First-principles data

When trigonal InAlTeO<sub>6</sub> (P312) is calculated with NEVPT2, the ⁴A2→⁴T2 transition energy of Cr³⁺ is 1.47 eV and the E(⁴T_1(F)) of Cr³⁺ is 2.34 eV.